Simulation summary

amorphous phase of HfAl₂O₅, one N2 molecule, at rest in the lowest-energy site of one cell, centered 0.67 Å from the nearest atom of the pristine glass, shortest contact N–Al 2.02 Å / r2SCAN+rVV10 (remark: a learned potential made the glass; bonds of the glass change; for the intact gas, which may also react with the glass) / harmonic wavenumber of the guest with the glass held still (highest mode): 2430 cm-1 / harmonic wavenumber of the guest with the glass held still (2nd highest mode): 400 cm-1 / harmonic wavenumber of the guest with the glass held still (3rd highest mode): 320 cm-1 / harmonic wavenumber of the guest with the glass held still (4th highest mode): 280 cm-1 / harmonic wavenumber of the guest with the glass held still (5th highest mode): 230 cm-1 / harmonic wavenumber of the guest with the glass held still (6th highest mode): 190 cm-1
amorphous phase of Ta₂O₅, one He atom, at one cell's bottleneck, in a ring of 6 Ta and 6 O atoms, centred 1.73 Å from the nearest atom of the undisturbed glass, closest contact He to O 2.09 Å, at the transition state / r2SCAN+rVV10 (remark: a learned potential made the glass) / harmonic wavenumber of the guest with the glass held still (highest mode): 670 cm-1 / harmonic wavenumber of the guest with the glass held still (2nd highest mode): 340 cm-1